Calculated properties

BaRhIrP2 (I-4m2) | DFT-r2SCAN | rigidity modulus: 55.9 GPa | Young modulus: 142 GPa | transverse contraction ratio: 0.27 | ρ: 8.25 g cm⁻³ | bulk modulus B: 98.5 GPa | universal anisotropy index (5G_V/G$_{R}$ + K$_{V}$/K$_{R}$ − 6): 1.2